First-principles data

Calculations on HfNb6C2N5 [Imm2] (at 16 GPa) with HSE06 hybrid DFT yield an electronic DOS in a window of about ±0.4 eV centered on the Fermi energy of 0.325 states/eV per atom.
Calculations on paramontroseite VO2 [Pnma] (-2.4% biaxial strain in the (010) plane, other dimensions held) with DFT (PBEsol) yield an electronic DOS in a window of about ±0.4 eV centered on the Fermi energy of 0.501 states/eV per atom, a spin polarization near the Fermi level of 81.56 %, a maximum site-projected spin moment of 0.759 μ_B, an E_strain of 7.010 meV/atom and a ⟨σ_∥⟩ (tension positive) of -4.778 GPa.